Formula & Space group & System & Method & Remark & Result \\
\hline
MoNiP & No. 189 & r2SCAN structure & PBEsol + Boltzmann transport with a constant relaxation time & the same calculation in r2SCAN missed its lab check on Hall coefficients for a constant mean free path & ordinary Hall coefficient R_0 at 295 K in a weak field parallel to a (negative for electron-like carriers) -8.99 ×10⁻¹⁰ m³/C; initial slope dρ_H/dB of the ordinary Hall resistivity at 295 K for B ∥ c (negative if electron-like) -9.65 ×10⁻¹⁰ m³/C; directional mean of the ordinary Hall coefficient for ω_cτ ≪ 1 at 295 K (R_H < 0 for electrons) -9.21 ×10⁻¹⁰ m³/C \\
amorphous Ta2O5 with 4.7×10¹⁴ OH/cm² & - & reaction O-H* + MoO2Br2 → O-MoO2Br* + HBr, 1.27 nm² cell, gas at 10 Pa & transition-state theory on ωB97M-V//r²SCAN+rVV10 & r2SCAN+rVV10 missed its lab check on sticking probabilities; a lower path may exist; includes a surface proton's move; one patch of a glass that a learned potential made; the product isn't quite the equation's; the slab has a lower form; with estimated vibrations & log10 of the net rate per site in s⁻¹ at 150 °C, ignoring competing reactions 4.2; log10 of the net rate per site in s⁻¹ at 250 °C, ignoring competing reactions 4.1; log10 of the net rate per site in s⁻¹ at 350 °C, ignoring competing reactions 4.0; log10 of the net rate per site in s⁻¹ at 450 °C, ignoring competing reactions 3.8 \\